Within r2SCAN meta-GGA, Sc2PN (P4/mmm) (remark: doubtful: the cell and its end members may not have kept one structure) is found to have a ΔH_mix relative to ScN (Fm-3m) and ScP (Fm-3m) of 433.0 meV per atom. ordered Zr2In0.5Ga0.5 (I422, no. 97) was studied in DFT (PBEsol), where its resistivity–mean free path product in the basal plane equals 16.34 10⁻¹⁶ Ω m², its ρλ figure of merit for c-axis transport equals 10.01 10⁻¹⁶ Ω m², its Poisson's ratio νH in the Hill approximation equals 0.297, its aggregate compressional wave velocity VP equals 4.953 km/s, its shear sound speed (polycrystalline) equals 2.662 km/s and its elastic Debye temperature θD equals 320.7 K. TiAlO3 (R-3, no. 148) (+0.5% (0001) biaxial strain) was studied in DFT (PBEsol), where its volume equals 9.5 Å^3/atom. Within OFR2, Heusler VNi2Al is found to have a volume of 11.8 Å^3/atom.